First-principles data

r2SCAN+rVV10 predicts that the reaction Zr-O + HBr → Zr-Br + H-O of one molecule with one Zr-O bond in amorphous ZrO2 (at one 2.18 Å bond picked as typical, with the attacked Zr bonded to 7 O, and the leaving O to 3 Zr at angles of 102° and 103° to the bond) (remark: a learned potential made the glass; other bonds change too; the attacked bond doesn't fully break) has a zero-point correction to the transition-state energy (relative to the free gas and the empty glass) of 0.08 eV and a zero-point correction to the reaction energy (from the free gas and the empty glass) of 0.17 eV.
r2SCAN+rVV10 gives the reaction Si-O + HBr → Si-Br + H-O of one molecule with one Si-O bond in amorphous SiO2 of ordinary density, built by bond switching (at one 1.63 Å bond picked for a low product, with the attacked Si bonded to 4 O, and the leaving O to 2 Si at an angle of 133° to the bond) (remark: the glass is a bond-switching model; rough, as the saddle's unstable mode wasn't resolved) a zero-point correction to the transition-state energy (relative to the free gas and the empty glass) of 0.08 eV.
r2SCAN+rVV10 predicts that the reaction P=O + HCl → P(Cl)-OH of one molecule with one P=O bond in phosphorus-doped oxide (PSG) with 1 P per 8 Si (Si$_{32}$P$_{4}$O$_{74}$ cell) (bond length 1.45 Å, P=O site chosen for a low transition state and low product, attacked atom P (4 O), double-bond atom O (1 P)) (remark: the glass is a bond-switching model; rough, as the saddle's unstable mode wasn't resolved; a higher saddle may lie on the way) has a zero-point correction to the transition-state energy (relative to the free gas and the empty glass) of 0.12 eV.
r2SCAN+rVV10 gives the reaction Ga-O + NH3 → Ga-NH2 + H-O of one molecule with one Ga-O bond in amorphous phase of InGaZnO$_{4}$ (at a representative 1.84 Å Ga–O bond, with the attacked Ga coordinated by 4 O, and the leaving O by 2 Ga and 1 Zn at 115° and 122° to that bond) (remark: a learned potential made the glass; other bonds change too; the attacked bond doesn't fully break; includes a lasting rearrangement of the glass) a zero-point correction to the transition-state energy (relative to the free gas and the empty glass) of 0.03 eV and a zero-point correction to the reaction energy (from the free gas and the empty glass) of 0.14 eV.
r2SCAN+rVV10 gives the reaction Ge-Se + H2O → Ge-OH + H-Se of one molecule with one Ge-Se bond in amorphous phase of GeSe (for one 2.52 Å Ge–Se bond chosen for its low-energy transition state, attacked Ge coordinated by 3 Se, leaving Se by 2 Ge, Ge–Se–Ge angle 89°) (remark: a learned potential made the glass; the attacked bond doesn't fully break; a higher saddle may lie on the way) a zero-point correction to the transition-state energy (relative to the free gas and the empty glass) of -0.06 eV.